When NiHfSe4 [P2/m] is calculated with r2SCAN+rVV10, the magnetic moment is 0.04 μ_B/atom.
When vanadium sulfide (VS) [P6₃/mmc] is calculated with r2SCAN+rVV10, the magnetic moment is 0.00 μ_B/atom.